Simulation summary

| formula | space group | functional | E$_{form}$ [eV/atom] |
|---|---|---|---|
| Mg$_2$Zn$_2$S$_3$Te | P3m1 | SCAN+rVV10 | -1.06 |